DFT results

Formula; Symmetry; Case; Method; Remark; Result
FeNiB2; Pmn21; (100) surface, 4.6 Å film; DFT (PBE); doubtful; electron work function 5.06 eV
CsCl-type MnV; -; In-on-vanadium substitution (In(V)), 1 in 16; TPSS; doubtful: it includes the strain energy of another functional's geometry; substitution energy 2.18 eV
SnSSe; I4₁md; In-on-Sn substitution (In(Sn)), 1 in 8; DFT (LDA); -; substitution energy 0.33 eV
(010)-oriented CdZn₂Se₃ surface; Imm2; 6.2 Å film; PBEsol+D3(BJ); -; specific surface energy 0.76 J/m^2